Compound & Space group & System & Theory & Remark & Result \\
\hline
CePt$_{2}$Zn$_{3}$ & P6/mmm & biaxially strained by -1% in the (0001) plane & r2SCAN & - & density of states within about 0.2 eV of the Fermi energy 1.214 states/eV per atom; electron spin polarization in an energy window around E$_{F}$ 59.53 %; largest local spin magnetic moment μ$_{spin}$ 0.599 μB; elastic strain energy 2.028 meV/atom; mean biaxial stress (tension positive) -1.679 GPa \\
Sr2SH2 & P-3m1 & +6.75% shear strain between [1-100] and [0001] & PET-MAD-S 1.6 (machine-learned potential) & - & elastic strain energy 10.93 meV/atom; shear stress σ$_{s}$ 2.477 GPa \\
Lu$_{4}$NO$_{3}$ & Pm$\bar{3}$m & same cell size and shape as Sc$_{4}$NO$_{3}$ & r2SCAN & - & average nearest-neighbor distance ⟨d$_{NN}$⟩ 2.227 angstrom; average distance from the Lu site to its 6 nearest neighbors 2.227 angstrom \\
AgInS & Ima2 & on the lattice of AgAuS & vdW-DF-cx & doubtful & density of states within about 0.4 eV of the Fermi energy 0.321 states/eV per atom \\
Al$_{3}$La$_{2}$Pd$_{4}$Si & P$\bar{4}$m2 & same cell size and shape as La$_{2}$Pd$_{4}$Ga$_{3}$Si & MS-PBEl & doubtful & density of states within about 0.2 eV of the Fermi energy 0.613 states/eV per atom \\
Co$_{2}$Ta$_{3}$V & Fmm2 & ε = +1.5% along [001], all other strain components zero & optB88-vdW & - & density of states within about 0.2 eV of the Fermi energy 0.945 states/eV per atom \\
Ge$_{5}$Se$_{12}$Sn & C2 & +1% [100] uniaxial strain & r2SCAN & - & atomic volume 31.1 Å3/atom \\
C$_{10}$H$_{6}$Br$_{6}$N$_{2}$O$_{2}$ & P$\bar{1}$ & - & HSE06+D3(BJ) & doubtful & direction-averaged hole mass m$_{h}$ (harmonic mean) 2.522 m₀ \\